Simulation summary

[PW91] Au₃CuSn₄ (No. 12): enthalpy of formation = -0.1 eV atom⁻¹
[GGA-PBE] Fe₂CoNi₂ (No. 44): ρ = 8.510 g/cm3, average distance from each atom to its closest neighbor = 2.489 Å, a-axis lattice constant = 2.489 Å, unit-cell edge length b = 3.573 Å, c lattice constant = 12.64 Å, mean interatomic distance between nickel and its 12 nearest neighbouring atoms = 2.515 Å
[RPBE] SnO₂, film, in (001) orientation,, thickness ~8 Å, Si replacing the outermost Sn atoms: E_vac − E_CBM = 7.4 eV
[GGA-PBE] Ca₂TiSnO₆ (No. 87) (remark: doubtful): reciprocal of the direction-averaged inverse hole effective mass = 2.195 mₑ
[r²SCAN] Pb₃CdS₂Te₂ (No. 12): V/N = 29 Å³/atom
[PBE0@PBE] ordered Si₀.₇₅Ge₀.₂₅O₂ (No. 12): calculated electronic band gap = 6.8 eV
[PW91] rock-salt SrTe (110) surface (No. 225), thickness t = 11.7 Å: IP = 4.1 eV
[vdW-DF-cx] wurtzite CdS (P63mc), Br substituting for S, 1 in 18: calculated largest Eg near the Fermi energy = 1.199 eV, calculated energy gap between occupied and unoccupied states = 0.000 eV; vs measured: undoped CdS (P63mc): band gap 2.4 eV (295 K)
[GGA-PBE] PtNiGe₂ (No. 31): V/N = 16 Å³/atom
[PBE+D3(BJ)] TiMoS₃Te (No. 156), neutral missing S atom (site 2 of 3), 24 atoms per supercell, pure elements as reference: E_form = 1.8 eV
[GGA-PBEsol] AgCu2Sn (Pmn21), (100) surface, 8.9 Å film: surface energy σ = 0.9 J m-2
[GGA-PBEsol] TaAs, (100) film, about 9 Å thick, with Ge for the outermost As: average DOS within approximately ±0.2 eV of the Fermi level = 0.638 states/eV per atom
[HSE] WMo2S4Se2, sheet: E_vac − E_CBM = 3.7 eV
[DFT-LDA] Sc₂Ge₂Se₃S₂ (No. 164): V/N = 21 Å³/atom
[GGA-PBE] Ti3CoPd2Ge3 (Amm2), (110) surface, 5.3 Å film: work function Φ = 4.3 eV
[r²SCAN] HfZrTi₂O₈ (No. 25), neutral missing O atom (site 5 of 8), 24 atoms per supercell, pure elements as reference: E_form = 6.6 eV
[DFT-LDA] TiNbRu2 (P4/mmm), (110) surface, 4.4 Å film (remark: doubtful): average DOS within approximately ±0.2 eV of the Fermi level = 0.819 states/eV per atom
[HSE06@PBE] ordered Si₀.₅Ge₂.₅N₄ (No. 82), neutral O at an interstitial site, 28-atom supercell: calculated largest Eg near the Fermi energy = 3.484 eV, calculated energy gap between occupied and unoccupied states = 3.484 eV
[HSE] monoclinic In₂Ge₂O₇: calculated electronic band gap = 4.1 eV; vs measured: band gap 4.43 eV
[r2SCAN+D3(BJ)] Li3As (P6/mmm) (remark: doubtful: it includes the strain energy of another functional's geometry): enthalpy of formation = -0.7 eV atom⁻¹; vs measured: Li3As (P63/mmc): formation enthalpy -340 kJ/mol
[GGA-PBE] Ta₃MoS₈ (No. 8): average DOS within approximately ±0.4 eV of the Fermi level = 0.500 states/eV per atom
[WC] Nb₂Mo₃ (110) surface (No. 12), thickness t = 12.7 Å (remark: doubtful: it includes the strain energy of another functional's geometry): surface energy σ = 3.2 J m-2
[GGA-PBE] WMoSe4 (P-3m1), Nb substituting for W, 1 in 6 (remark: doubtful: it includes the strain energy of another functional's geometry): energy of substitution = -0.8 eV
[HSE06@PBE] ordered MoTe₁.₅S₀.₅ (No. 8): calculated Eg (direct) = 1.368 eV